DFT results

1. Dy$_3$GaO$_6$ (space group Cmc2$_1$, no. 36), T/K = 300: DFT (r2SCAN) median mean free path of heat-carrying phonons 71 nm, median v$_g$ (heat carriers) 2.7 km/s, thermal-conductivity-weighted median phonon lifetime 21 ps
2. AgIn4AlTe8 (space group P-42m), at 600 K: r²SCAN+rVV10 median mean free path of heat-carrying phonons 14 nm, median v$_g$ (heat carriers) 1.3 km/s, thermal-conductivity-weighted median phonon lifetime 11 ps